DFT results

HfZrO4 (Pc), Rh_Hf, net magnetization 1 μB (q = -2), 0 μB (q = -3), metastable geometry for q = -3 / HISS (remark: this method missed its lab check) / (2-/3-) triple acceptor level above the valence band 5.48 eV / (2-/3-) triple acceptor level below the conduction band 1.02 eV
the product complex of the gas-phase protolysis Sc(N(CH3)2)3 + HBr → Sc(N(CH3)2)2Br + HN(CH3)2, singlet / ωB97X-D3(BJ) / ΔS(298 K, 1 bar) relative to separated reactants -138.1 J/(mol K) / Hirshfeld charge of the first reactant fragment 0.18 e